DFT results

1. orthorhombic Ag2 Cu2 Li1 in #63: PBEsol formation energy from the elements 0.0 eV/atom
2. rhombohedral Ag3 C6 Li1 Na2 in #155: PET-OMat-S+D3(BJ) (machine-learned potential) formation energy from the elements 0.5 eV/atom
3. Sr2MgZnN in P4/mmm: HSE06 formation energy from the elements -0.3 eV/atom
4. HfPt2Ga in P63/mmc: PBEsol formation energy from the elements -1.0 eV/atom
5. Cu2Si in R-3m: PBEsol formation energy from the elements 0.0 eV/atom
6. V2SSe2Te in P3m1: rVV10 formation energy from the elements -0.6 eV/atom
7. AgSbO2 in Pnma: PBEsol formation energy from the elements -0.8 eV/atom
8. monoclinic Ca2 Hf1 Sb4 Zr1 in #10: LAK (remark: doubtful: it includes the strain energy of another functional's geometry) formation energy from the elements -0.8 eV/atom